{"formula": "tetragonal Mg4CuAu5", "sg": "P4/mmm", "xc": "r2SCAN", "average Bader volume per Mg atom [Å³]": 5.6, "average Bader volume per Cu atom [Å³]": 11.8, "average Bader volume per Au atom [Å³]": 26.8}
{"formula": "orthorhombic Ni2PtUO8", "sg": "Cmmm", "xc": "r2SCAN+U", "average Bader volume per Ni atom [Å³]": 8.4, "average Bader volume per Pt atom [Å³]": 11.7, "average Bader volume per U atom [Å³]": 14.0, "average Bader volume per O atom [Å³]": 11.6}
{"formula": "CaGe2NbO7", "sg": "C2", "xc": "r2SCAN", "average Bader volume per Ca atom [Å³]": 12.2, "average Bader volume per Ge atom [Å³]": 7.8, "average Bader volume per Nb atom [Å³]": 10.8, "average Bader volume per O atom [Å³]": 15.1}
{"formula": "tetragonal Ca5Au4Ge", "sg": "P4/mmm", "xc": "r2SCAN", "average Bader volume per Ca atom [Å³]": 13.8, "average Bader volume per Au atom [Å³]": 33.1, "average Bader volume per Ge atom [Å³]": 33.7}
{"formula": "tetragonal C6H4MoN6O8Zn2", "sg": "I-42m", "xc": "r2SCAN+rVV10", "average Bader volume per Zn atom [Å³]": 10.2, "average Bader volume per Mo atom [Å³]": 11.5, "average Bader volume per C atom [Å³]": 9.5, "average Bader volume per O atom [Å³]": 17.1, "average Bader volume per N atom [Å³]": 11.6, "average Bader volume per H atom [Å³]": 6.2}
{"formula": "Zr6Rh16Si7", "sg": "Fm-3m", "xc": "r2SCAN", "average Bader volume per Zr atom [Å³]": 13.8, "average Bader volume per Rh atom [Å³]": 16.7, "average Bader volume per Si atom [Å³]": 11.1}
{"formula": "Cu10Te4S13", "sg": "Cm", "xc": "r2SCAN", "average Bader volume per Cu atom [Å³]": 13.9, "average Bader volume per Te atom [Å³]": 25.8, "average Bader volume per S atom [Å³]": 23.2}
{"formula": "monoclinic CaNb2O6", "sg": "C2/m", "xc": "r2SCAN", "average Bader volume per Ca atom [Å³]": 12.2, "average Bader volume per Nb atom [Å³]": 9.5, "average Bader volume per O atom [Å³]": 15.5}
{"formula": "orthorhombic SrAgAuGa2", "sg": "Imm2", "xc": "r2SCAN", "average Bader volume per Sr atom [Å³]": 19.3, "average Bader volume per Ag atom [Å³]": 21.9, "average Bader volume per Au atom [Å³]": 28.1, "average Bader volume per Ga atom [Å³]": 19.9}
{"formula": "CsCl-type LuIr", "xc": "r2SCAN", "average Bader volume per Lu atom [Å³]": 12.9, "average Bader volume per Ir atom [Å³]": 24.2}
{"formula": "triclinic C17H8Fe2O5", "sg": "P-1", "xc": "r2SCAN+rVV10", "average Bader volume per Fe atom [Å³]": 9.4, "average Bader volume per H atom [Å³]": 6.2, "average Bader volume per C atom [Å³]": 10.0, "average Bader volume per O atom [Å³]": 19.6}
{"formula": "orthorhombic NdCrS3", "sg": "Pnma", "xc": "r2SCAN", "average Bader volume per Nd atom [Å³]": 17.9, "average Bader volume per Cr atom [Å³]": 9.7, "average Bader volume per S atom [Å³]": 22.8}
{"formula": "orthorhombic Sr2AlSnSe5", "sg": "Cmc2_1", "xc": "r2SCAN+rVV10", "average Bader volume per Sr atom [Å³]": 19.3, "average Bader volume per Al atom [Å³]": 6.2, "average Bader volume per Sn atom [Å³]": 20.6, "average Bader volume per Se atom [Å³]": 34.7}
{"formula": "tetragonal La2AgGa", "sg": "P4/mmm", "xc": "r2SCAN", "average Bader volume per La atom [Å³]": 25.0, "average Bader volume per Ag atom [Å³]": 29.9, "average Bader volume per Ga atom [Å³]": 29.1}
{"formula": "tetragonal TmNi10Si2", "sg": "P4/nmm", "xc": "r2SCAN", "average Bader volume per Tm atom [Å³]": 13.3, "average Bader volume per Ni atom [Å³]": 11.5, "average Bader volume per Si atom [Å³]": 10.8}
{"formula": "LaPdAuSn", "sg": "P-3m1", "xc": "r2SCAN", "average Bader volume per La atom [Å³]": 21.4, "average Bader volume per Pd atom [Å³]": 21.2, "average Bader volume per Au atom [Å³]": 25.7, "average Bader volume per Sn atom [Å³]": 24.4}